First-principles data

Within WC, hafnium zirconium silicide (HfZr3Si4) in Pm is found to have a calculated energy band gap of 0.0 eV.

tungsten iron boride (WFe2B4) in Immm was studied in PBEsol, where its net magnetization equals 0.2 μ_B/atom.

Within PBE, spinel MgRh2O4 in Fd-3m is found to have an electron band mass of 0.61 m_0.

TaNbCN in P4/mmm (uniaxial ε_[001] = +4.5%, ε_⊥ = 0) was studied in r2SCAN, where its mean distance to the closest neighbouring atom equals 2.218 Å, its min. Nb–1NN distance equals 2.218 Å and its maximum distance from Nb to its first-shell neighbors equals 2.324 Å.

silver copper tin antimonide (Ag10Cu2Sn3Sb) in Pm was studied in r2SCAN, where its V/N equals 18 Å^3/atom.

A two-dimensional crystal of Al4Te2SeS was studied in PBE0@PBE (remark: doubtful), where its ionization potential equals 5.7 eV.

lithium tantalum niobium oxide (Li2TaNbO6) in P4/mmm was studied in PBE, where its ΔE_f equals -2.5 eV atom⁻¹.

Within SevenNet-0 (machine-learned potential), intermetallic CoAg in P-6m2 (-1.2% uniaxial strain parallel to [11-20]) is found to have a V/N of 15 Å^3/atom.